Simulation summary

* ordered Mg0.125Zn0.875S (#6): DFT (PBEsol) calculated direct band gap 2.216 eV